Computed values

## clean Ru(0001), reaction Hf(NMe2)4 → C8H23HfN4* + H* (by C-H scission; Hf(NMe2)4 = tetrakis(dimethylamido)hafnium) at a full inhibitor layer of acetic acid (bound by AcOH → C2H3O2* + ½ H2; 7.6 per nm²), less one molecule per cell,, supercell area of 1.57 nm²
r2SCAN+rVV10 results
remark: not checked against measurements; a product has no bond to the surface, and might desorb
reaction energy (from the separated reactants to the adsorbed products): 0.15 eV

## CH2CHC(O)CHCHCCH* on Mo(110)
optB88-vdW//rev-vdW-DF2 results
remark: the same calculation in rev-vdW-DF2 missed its lab check on binding energies
harmonic free energy of adsorption at 10 Pa (200 °C): -5.32 eV
harmonic free energy of adsorption at 10 Pa (300 °C): -4.96 eV
harmonic free energy of adsorption at 10 Pa (400 °C): -4.60 eV

## amorphous In-Zn oxide (In:Zn = 1:1), O atom (bonded to 1 In and 3 Zn; 2.56 Å from the defect) at interstitial H (charge +1; as a hydroxyl; nearest metals Zn at 2.4 Å, In at 2.5 Å, Zn at 2.6 Å, In at 2.7 Å and Zn at 2.7 Å)
HSE06 on r2SCAN geometries results
remark: such values missed their lab check; a learned potential made the glass; includes a lasting rearrangement of the glass
quadrupole coupling C_Q of ¹⁷O: -2.78 MHz

## gas-phase abstraction Ru(C6H6)(chd) + H → Ru(cyclo[CH2CHCHCHCHCH])(C6H6) + H2, chd: 1,3-cyclohexadiene
transition-state theory with Eckart tunneling on ωB97M-V//ωB97X-D3(BJ) results
remark: not checked against measurements
log10 of the reaction probability per collision (100 °C, high-pressure limit): -4.6
log10 of the reaction probability per collision (200 °C, high-pressure limit): -4.2
log10 of the reaction probability per collision (300 °C, high-pressure limit): -3.9
log10 of the reaction probability per collision (400 °C, high-pressure limit): -3.7

## H⁻ formation from gaseous CF3CF2CH3 by electron-induced ion-pair dissociation, leaving a rearranged CF3CF2CH2⁺ fragment, parent molecule: 1,1,1,2,2-pentafluoropropane
B2GP-PLYP-D3(BJ)//ωB97X-D3(BJ) results
remark: not checked against measurements
thermochemical threshold energy at 0 K: 12.03 eV

## amorphous InGaZnO4, O atom (bonded to 1 Ga and 2 Zn; 3.90 Å from the defect) at an O vacancy (charge +2; the missing O was bonded to 2 In and 1 Zn; nearest metals Zn at 2.1 Å, In at 2.2 Å, In at 2.4 Å, Ga at 3.1 Å and Ga at 3.4 Å)
r²SCAN results
remark: not checked against measurements; a learned potential made the glass; without the cell's charged background, about 0.2 eV higher per unit of positive charge; with the core hole its sign may differ
initial-state O 1s binding-energy shift (relative to its element's mean in the defect-free film): -0.44 eV
initial-state O 1s binding-energy shift (relative to the same atom without the defect): 0.11 eV

## gaseous CF3C≡CH, name: 3,3,3-trifluoropropyne
ωB97X-D3(BJ) results
C-H bond length: 1.067 Å
shortest C-C bond length: 1.194 Å
longest C-C bond length: 1.470 Å
C-F bond length: 1.341 Å

## Al_Mo substitutional defect at the coincidence-site interface of tetragonal-phase MoSi2(110) and Ti-terminated TiN(111), solute coverage 1 atom per 0.71 nm², 4:9 coincidence cell, 0.1° rotation, TiN strained 0.9% and 0.6%
r²SCAN results
remark: not checked against measurements; an idealized interface, with no sites tried inside the TiN; the conductor would break within itself first
free-surface segregation energy from a substitutional site in bulk MoSi2 (negative if bound) (solute on the MoSi2 fracture surface): -3.50 eV